Calculated properties

Q: What does r2SCAN give for the (01-13) surface of Zr8Si2C7 (space group P-3m1)?
A: The surface energy per unit area is 2.00 J/m².